Simulation summary

Q: What does r2SCAN+rVV10 give for the (001) surface of BaAgScTe3 (P21/m) (ending in Te over Te and Sc, from the bulk band edges)?
A: The ionization energy is 5.1 eV.

Task: estimate the r2SCAN+rVV10 result for the (0 0 1) surface of Rb₂Se₅ (rubidium selenide) (P2₁2₁2₁, #19) (Rb-terminated, with Se beneath, from the bulk band edges).
Answer: ionization energy 3.8 eV

Task: estimate the HSE06 result for the (10-14) surface of SrZnCr₂O₈ (strontium zinc chromium oxide) (R-3, #148) (O-terminated, with O, O, O and SrZnCr₂ beneath, from the bulk band edges).
Answer: ionization energy 9.0 eV

Task: estimate the r²SCAN result for the (001) surface of BiTaO4 (P-1) (ending in O over Bi, O, O, Ta and O, from the bulk band edges).
Answer: ionization energy 6.3 eV

Q: What does r²SCAN give for the (110) surface of AgPdRhO4 (Imma) (ending in Ag over 2 O, from the bulk band edges)?
A: The ionization energy is 4.7 eV.

Q: What does HSE06 give for the (2 0 1) surface of La₂S₃ (lanthanum sulfide) (Pnma, #62) (terminated by La (out of LaS), with half a plane of S, S (out of LaS), S, La (out of LaS), S, half a plane of S, S (out of LaS) and 4 La beneath, from the bulk band edges)?
A: The ionization energy is 5.5 eV.

Q: What does r2SCAN+rVV10 give for the (112) surface of Cd2TeSe (P-4m2) (ending in Cd over CdTeSe, from the bulk band edges)?
A: The ionization energy is 5.7 eV.

Task: estimate the r²SCAN result for the AsBaFMn (1 1 2) surface (P4/nmm, #129) (BaAs-terminated, with Mn₂F₂ beneath, from the bulk band edges).
Answer: ionization energy 3.6 eV

Task: estimate the r²SCAN result for the wurtzite-derived Mg₂N₃Sb (1 1 0) surface (Cmc2₁, #36) (MgSbN₂-terminated, with MgN beneath, from the bulk band edges).
Answer: ionization energy 5.7 eV

Task: estimate the r2SCAN+U result for the (0 1 0) surface of BaTi₈O₁₆ (barium titanium oxide) (P-1, #2) (terminated by half a plane of Ba, with 2 O beneath, from the bulk band edges).
Answer: ionization energy 3.5 eV

Q: What does HSE06 give for the (1 0 0) surface of SrBr₂ (strontium bromide) (Pnma, #62) (Br-terminated, with Br and Sr beneath, from the bulk band edges)?
A: The ionization energy is 7.5 eV.

Q: What does HSE06 give for the (110) surface of AgMg2AlS4 (I-42m) (ending in S over 2 Mg, from the bulk band edges)?
A: The ionization energy is 6.7 eV.

Q: What does HSE06 give for the (1 0 1) surface of BaZrO₃ (barium zirconium oxide) (Imma, #74) (BaO-terminated, with ZrO₂ beneath, from the bulk band edges)?
A: The ionization energy is 4.6 eV.

Q: What does HSE06 give for the (1 0 2) surface of Ba₃SrF₈ (barium strontium fluoride) (I4/mmm, #139) (Ba₃SrF₈-terminated, with Ba₃SrF₈ beneath, from the bulk band edges)?
A: The ionization energy is 8.2 eV.

Q: What does HSE06 give for the (11-24) surface of KZnSb (P63/mmc) (ending in KZnSb over KZnSb, from the bulk band edges)?
A: The ionization energy is 4.0 eV.

Q: What does r²SCAN give for the BaO₄Sr (1 0 0) surface (C2/m, #12) (terminated by 2 O, with BaSr beneath, from the bulk band edges)?
A: The ionization energy is 4.8 eV.

Task: estimate the HSE06 result for the (1 0 0) surface of Ba₅Fe₄S₁₁ (barium iron sulfide) (Pmn2₁, #31) (S-terminated, with Ba and BaS beneath, from the bulk band edges).
Answer: ionization energy 4.8 eV

Task: estimate the r²SCAN result for the (2 1 1) surface of YCu₂O₄ (yttrium copper oxide) (I4₁/a, #88) (O-terminated, with YO₂ beneath, from the bulk band edges).
Answer: ionization energy 5.3 eV

Task: estimate the HSE06 result for the (011) surface of CdSnAsP (I212121) (ending in half a plane of As over Cd, from the bulk band edges).
Answer: ionization energy 4.8 eV

Q: What does r2SCAN+rVV10 give for the (110) surface of Mg4MnTe4Se (I-4) (ending in half a plane of Mg over Te, from the bulk band edges)?
A: The ionization energy is 6.0 eV.

Q: What does HSE06 give for the (110) surface of Ca2Si5N8 (Cc) (ending in SiN (out of SiN2) over N, from the bulk band edges)?
A: The ionization energy is 6.0 eV.

Q: What does r2SCAN+rVV10 give for the (001) surface of CuAu-ordered Ga2SbAs (P-4m2) (ending in half a plane of Ga over As, from the bulk band edges)?
A: The ionization energy is 4.6 eV.

Task: estimate the r²SCAN result for the AlBCaO₄ (1 1 0) surface (Ccc2, #37) (Ca-terminated, with O and B beneath, from the bulk band edges).
Answer: ionization energy 5.9 eV

Q: What does r²SCAN give for the N₉OSi₅Y₃ (0 1 0) surface (Pbcm, #57) (Y-terminated, with 2 N (out of SiON₂) and 2 Y beneath, from the bulk band edges)?
A: The ionization energy is 3.7 eV.